{"formula": "conversion of surface-bound CO to surface C and surface O on rhodium (111) already carrying 9.9 CO per square nanometre", "case": "surface cell area 1.01 nm²", "xc": "harmonic transition-state theory on RPBE//rev-vdW-DF2", "lg(k_fwd/s⁻¹) at 200 °C": -26.5, "lg(k_fwd/s⁻¹) at 300 °C": -19.7, "lg(k_fwd/s⁻¹) at 400 °C": -14.9, "300 °C reverse rate constant per site at unit coverages, log10(k/s⁻¹)": -2.8, "log10 of the reactive sticking probability at 300 °C, assuming no blocking by the layer": -30.3}
{"formula": "an As dangling bond (backed by one As, one Ga and one In) with added OH near the interface of Al2O3 on As-terminated In0.5Ga0.5As(001)", "case": "0.9 Å into the In0.5Ga0.5As from interface 1, the upper As-terminated (001) face of In0.5Ga0.5As against Al2O3", "xc": "HSE06", "remark": "one site in one model; the passivant also bonds to other atoms", "total spin magnetisation in charge state 0 [Bohr magnetons]": 0.00}
{"formula": "diamond cubic Si", "sg": "Fd-3m", "case": "interstitial N, neutral, 1 unpaired electron", "xc": "r2SCAN", "minimum principal value of the onsite force-constant tensor Φii of the nitrogen atom [eV/Å²]": 3.7, "middle eigenvalue of the on-site force-constant matrix of N [eV/Å²]": 24.4, "on-site force constant of N along the stiffest direction [eV/Å²]": 31.6}
{"formula": "Hf0.5Zr0.5O2 in the antipolar Pbca structure, dual-substituted on the cation sublattice with 3.12% La and 3.12% Ta", "case": "fully relaxed, single Hf15Zr15LaTaO64 SQS", "xc": "LDA", "remark": "not checked against measurements", "shortest lattice parameter of the pseudocubic cell [Å]": 4.985, "intermediate pseudocubic lattice parameter [Å]": 5.031, "longest edge of the pseudocubic cell [Å]": 5.202}
{"formula": "the reaction SiI2* → SiI* + I* on Si-terminated NbSi2(10-12)", "xc": "rev-vdW-DF2", "I-Si bond length in the transition state (breaking bond) [Å]": 2.88, "ν‡ (magnitude of the imaginary frequency, fixed slab) [cm⁻¹]": 33, "total net Bader charge of the adsorbed species in the TS geometry [e]": -0.37, "ZPVE correction to the forward barrier height [eV]": -0.01}
{"formula": "an isolated pair of neutral Rh and Ag atoms", "case": "lowest electronic state found, classical scattering by the repulsive part of the potential, by centre-of-mass energy", "xc": "scalar-relativistic CCSD(T)", "remark": "not checked against measurements", "momentum transfer cross-section σmt at a collision energy of 100 eV [Å²]": 4.98, "momentum transfer cross-section σmt at a collision energy of 300 eV [Å²]": 3.19, "momentum transfer cross-section σmt at a collision energy of 1000 eV [Å²]": 1.84, "momentum transfer cross-section σmt at a collision energy of 3000 eV [Å²]": 1.02}
{"formula": "hydroxylated monoclinic ZrO2(-111), with 4.5 bridging OH per nm²", "case": "O atom (bonded to Mo, and to Zr of the surface) of intact adsorbed MoO2Cl2, coverage 0.75 per nm²", "xc": "r2SCAN+rVV10", "remark": "a bond of the surface opens", "bond distance R(O–Mo) [Å]": 1.75, "length of the O-Zr bond to the substrate [Å]": 2.24, "height along the surface normal, measured from the adsorbate-free slab's topmost heavy atom [Å]": 0.4}
{"formula": "AlBr* + H* → Al* + HBr* on the Mo(321) surface", "xc": "harmonic transition-state theory on RPBE//rev-vdW-DF2", "remark": "only an estimate, as no saddle converged", "log10 of the forward rate constant in s⁻¹ at 200 °C, per site at unit coverages": -11.6, "log10 of the forward rate constant in s⁻¹ at 300 °C, per site at unit coverages": -7.2, "log10 of the forward rate constant in s⁻¹ at 400 °C, per site at unit coverages": -4.1, "300 °C reverse rate constant per site at unit coverages, log10(k/s⁻¹)": 12.7}
{"formula": "β-gallia", "case": "complex formed by a vacant gallium site and a substitutional fluorine impurity at the oxygen site (VGa–FO), charge +1, spin 3/2, on the Ga site with 4 O at a mean 1.84 Å and the O site with 3 Ga at a mean 1.91 Å, about Cs symmetry, nucleus: Ga with 6 O at 1.91 to 2.06 Å, 3.42 Å from the atom with the most spin, mean of 2 alike", "xc": "HSE06", "remark": "the ground state is unsure", "site spin magnetisation (Voronoi-cell integration) [electrons]": -0.006, "s contribution to the site's PAW-sphere spin magnetisation [electrons]": -0.005, "site-projected net spin of p character (PAW sphere) [electrons]": -0.006, "d contribution to the site's PAW-sphere spin magnetisation [electrons]": 0.003}
{"formula": "Al(CH3)2ClI(ads) → Al(CH3)ClI(ads) + CH3(ads) on γ-TiAl(110) with Al termination", "xc": "RPBE//rev-vdW-DF2", "remark": "this method puts whole depositions too far uphill", "reaction energy at infinite separation of the adsorbed species [eV]": -0.08}
{"formula": "bare Co(0001)", "case": "reaction SiMe2(NMe2)2 → C6H17N2Si* + H* (by C-H scission; SiMe2(NMe2)2 = bis(dimethylamino)dimethylsilane), 0.84 nm² cell, gas at 10 Pa", "xc": "transition-state theory on rev-vdW-DF2//r2SCAN+rVV10", "remark": "this method missed its lab check on sticking probabilities; crowded by its periodic images", "activation energy of the reaction from the adsorbed state, from the local Arrhenius slope at 250 °C [eV]": 0.45, "common logarithm of the forward reaction rate coefficient (per second, from the adsorbed state) at 250 °C": 8.0, "log10 of the reverse rate constant in s⁻¹ at 250 °C": 5.8, "log10 of the reaction probability per surface collision at 250 °C": -2.4}
{"formula": "TiCr2", "sg": "Fd-3m", "xc": "HSE06", "remark": "not checked against measurements; this method has a lower state, which isn't used", "ballistic conductance per unit area across the (001) plane [×10¹⁵ S/m²]": 0.539, "ballistic conductance per unit area across the (110) plane [×10¹⁵ S/m²]": 0.555, "ballistic conductance per unit area across the (111) plane [×10¹⁵ S/m²]": 0.559, "⟨G/A⟩ in the ballistic limit, averaged over all plane normals [×10¹⁵ S/m²]": 0.554}
{"formula": "alpha-quartz silicon dioxide", "case": "complex formed by a substitutional carbon impurity at the oxygen site and a substitutional carbon impurity at the oxygen site (CO–CO), charge +1, spin 1/2, about C1 symmetry, nucleus: O with 2 Si at 1.59 to 1.62 Å, 3.78 Å from the atom with the most spin", "xc": "r2SCAN on HSE06 geometries", "remark": "this charge is never the stable one; in a test radical the isotropic part was over 25% off the all-electron value", "¹⁷O isotropic hyperfine coupling constant [MHz]": -16.4, "anisotropic part b of the ¹⁷O hyperfine interaction (A∥ = a_iso + 2b) [MHz]": -2.22}
{"formula": "a-In–Ga–Zn–O with cation ratio In:Ga:Zn = 2:1:3", "case": "O atom (bonded to 1 In and 3 Zn; 3.16 Å from the defect) at interstitial H (charge -1; as H on metal; nearest metals Zn at 1.6 Å, Zn at 1.7 Å, In at 2.9 Å, In at 3.1 Å and Zn at 3.3 Å)", "xc": "r2SCAN", "remark": "such values missed their lab check; a learned potential made the glass; usually not the lowest form at this charge", "¹⁷O C_Q [MHz]": -1.49, "quadrupole asymmetry parameter η": 0.50}
{"formula": "gas-phase dissociative electron attachment e⁻ + HfCp2Br → HfCp2⁻ + Br", "xc": "PBE0-D3(BJ)//ωB97X-D3(BJ)", "remark": "not checked against measurements", "thermochemical onset at 0 K [eV]": 4.45}
{"formula": "N-doped amorphous In-Ga-O (one N_O, In:Ga = 1:2)", "case": "O site originally coordinated by Ga (1.84 Å) and two In (2.11 and 2.19 Å)", "xc": "HSE06 (relaxed in HSE06)", "remark": "a learned potential made the glass; not checked against measurements, and a related check on crystals missed; one site in one model", "Ec − ε(-1/0) [eV]": 1.07, "acceptor ionization energy (-1/0) [eV]": 2.02}